r2SCAN run on Cu₂Pt₃W (space group P4/mmm, No. 123), (101) surface plane, 8.0 Å film finished: mean NN distance = 2.557 Å, slab thickness between the outermost nuclei = 7.197 Å, shortest interatomic distance = 2.361 Å
r2SCAN run on ScYAs (space group P4/nmm, No. 129), (100) surface plane, 10.2 Å film finished: mean NN distance = 2.879 Å, slab thickness between the outermost nuclei = 8.665 Å, shortest interatomic distance = 2.780 Å
r2SCAN run on Ti₄SiC₂Sb (space group P6̄m2, No. 187), (112̄0) surface plane, 6.2 Å film finished: mean NN distance = 2.173 Å, slab thickness between the outermost nuclei = 5.749 Å, shortest interatomic distance = 1.993 Å
r2SCAN run on Al₂InB₂As₅ (space group R3m, No. 160), (112̄0) surface plane, 5.7 Å film finished: mean NN distance = 2.190 Å, slab thickness between the outermost nuclei = 5.005 Å, shortest interatomic distance = 1.774 Å
r2SCAN run on Li3OsO4 (space group C2/m), (010) surface, 5.8 Å film (remark: not the ground state) finished: mean NN distance = 1.887 Å, slab thickness between the outermost nuclei = 6.633 Å, shortest interatomic distance = 1.736 Å
r2SCAN run on Mg₄Sr (space group I4/m, No. 87), (110) surface plane, 20.3 Å film finished: mean NN distance = 3.063 Å, slab thickness between the outermost nuclei = 18.80 Å, shortest interatomic distance = 2.895 Å
PBEsol run on V₂Hf₂C₃ (space group C2/m, No. 12), (001) surface plane, 14.9 Å film finished: mean NN distance = 2.052 Å, slab thickness between the outermost nuclei = 13.20 Å, shortest interatomic distance = 1.905 Å
PBEsol run on EuFeO3 (space group Pnma), (100) surface, 8.0 Å film (remark: not the ground state) finished: mean NN distance = 1.947 Å, slab thickness between the outermost nuclei = 7.290 Å, shortest interatomic distance = 1.765 Å
r2SCAN run on NiCu3 (space group I4/mmm), (100) surface, 7.1 Å film finished: mean NN distance = 2.448 Å, slab thickness between the outermost nuclei = 5.378 Å, shortest interatomic distance = 2.420 Å
r2SCAN run on RhPtLaGe₂ (space group P4/nmm, No. 129), (100) surface plane, 6.4 Å film finished: mean NN distance = 2.599 Å, slab thickness between the outermost nuclei = 4.790 Å, shortest interatomic distance = 2.394 Å
r2SCAN run on AlZn₂Sc₂ (space group P4/mbm, No. 127), (100) surface plane, 6.7 Å film finished: mean NN distance = 2.644 Å, slab thickness between the outermost nuclei = 5.317 Å, shortest interatomic distance = 2.523 Å
r2SCAN run on Zr4SiC2P (space group P-6m2), (11-20) surface, 5.0 Å film finished: mean NN distance = 2.291 Å, slab thickness between the outermost nuclei = 3.987 Å, shortest interatomic distance = 2.158 Å
r2SCAN run on CuPd₃Pt₂ (space group P4/mmm, No. 123), (110) surface plane, 3.9 Å film finished: mean NN distance = 2.615 Å, slab thickness between the outermost nuclei = 2.097 Å, shortest interatomic distance = 2.545 Å
r2SCAN run on Ga₄In₂As₃Sb₃ (space group P31m, No. 157), (101̄0) surface plane, 19.1 Å film finished: mean NN distance = 2.530 Å, slab thickness between the outermost nuclei = 17.74 Å, shortest interatomic distance = 2.399 Å
r2SCAN run on Nb₃N₂ (space group R3̄c, No. 167), (101̄1) surface plane, 8.7 Å film finished: mean NN distance = 2.082 Å, slab thickness between the outermost nuclei = 7.483 Å, shortest interatomic distance = 1.979 Å
r2SCAN run on La2NiAl4Ge2 (space group I4/mmm), (101) surface, 12.4 Å film finished: mean NN distance = 2.639 Å, slab thickness between the outermost nuclei = 11.51 Å, shortest interatomic distance = 2.352 Å
r2SCAN run on SnIn₆Au₂ (space group P3̄m1, No. 164), (101̄0) surface plane, 16.1 Å film finished: mean NN distance = 2.846 Å, slab thickness between the outermost nuclei = 14.87 Å, shortest interatomic distance = 2.710 Å
r2SCAN run on Ta₂LiNaS₄ (space group P3̄m1, No. 164), (101̄0) surface plane, 11.6 Å film finished: mean NN distance = 2.495 Å, slab thickness between the outermost nuclei = 10.77 Å, shortest interatomic distance = 2.379 Å
PBEsol run on Ni₃Pd₄Co (space group P3m1, No. 156), (112̄0) surface plane, 3.9 Å film finished: mean NN distance = 2.421 Å, slab thickness between the outermost nuclei = 2.732 Å, shortest interatomic distance = 2.162 Å
HSE06 run on Cu₂Ba₂O₃ (space group C2/m, No. 12), (100) surface plane, 6.5 Å film finished: mean NN distance = 1.975 Å, slab thickness between the outermost nuclei = 4.032 Å, shortest interatomic distance = 1.772 Å
r2SCAN run on Ni₂Co₃Fe₂ (space group R3m, No. 160), (112̄0) surface plane, 6.2 Å film finished: mean NN distance = 2.364 Å, slab thickness between the outermost nuclei = 5.257 Å, shortest interatomic distance = 2.288 Å
r2SCAN run on AgPd₃Hf₂ (space group P4mm, No. 99), (110) surface plane, 4.8 Å film finished: mean NN distance = 2.641 Å, slab thickness between the outermost nuclei = 2.649 Å, shortest interatomic distance = 2.595 Å
HSE06 run on Ra₂GeO₄ (space group I4/mmm, No. 139), (001) surface plane, 20.0 Å film finished: mean NN distance = 2.164 Å, slab thickness between the outermost nuclei = 17.33 Å, shortest interatomic distance = 1.828 Å
PBEsol run on SrCa4Mg, (110) film, about 8 Å thick (on the ordered crystal's own axes), with La for the outermost Ca finished: mean NN distance = 3.462 Å, separation of the outermost nuclei along the surface normal = 5.818 Å, nearest-neighbor distance between a substituted site and the rest of the film = 3.255 Å
r2SCAN run on chromium diphosphide (space group C2/m, No. 12), (100) surface plane, 7.1 Å film finished: mean NN distance = 2.309 Å, slab thickness between the outermost nuclei = 5.329 Å, shortest interatomic distance = 2.270 Å
r2SCAN run on Ti4Ru5Sn (space group P4/mmm), (101) surface, 9.0 Å film finished: mean NN distance = 2.510 Å, slab thickness between the outermost nuclei = 8.161 Å, shortest interatomic distance = 2.395 Å
r2SCAN run on Au₃Pd₄ (space group Immm, No. 71), (110) surface plane, 11.4 Å film finished: mean NN distance = 2.805 Å, slab thickness between the outermost nuclei = 9.320 Å, shortest interatomic distance = 2.788 Å
PBEsol run on Ni₅Co (space group P6̄m2, No. 187), (112̄0) surface plane, 3.7 Å film finished: mean NN distance = 2.308 Å, slab thickness between the outermost nuclei = 2.284 Å, shortest interatomic distance = 2.227 Å
r2SCAN run on Zn₆Ti₂Sc (space group P6/mmm, No. 191), (101̄0) surface plane, 19.1 Å film finished: mean NN distance = 2.584 Å, slab thickness between the outermost nuclei = 17.36 Å, shortest interatomic distance = 2.403 Å
HSE06 run on InCu₂LaO₄ (space group P3̄m1, No. 164), (112̄0) surface plane, 7.2 Å film finished: mean NN distance = 1.910 Å, slab thickness between the outermost nuclei = 5.620 Å, shortest interatomic distance = 1.802 Å
r2SCAN run on Ca3Pd2Au (space group P4/mmm), (110) surface, 4.9 Å film finished: mean NN distance = 2.828 Å, slab thickness between the outermost nuclei = 2.774 Å, shortest interatomic distance = 2.796 Å
r2SCAN run on Rh₃MnZr₄ (space group P4/mmm, No. 123), (110) surface plane, 9.1 Å film finished: mean NN distance = 2.661 Å, slab thickness between the outermost nuclei = 7.143 Å, shortest interatomic distance = 2.506 Å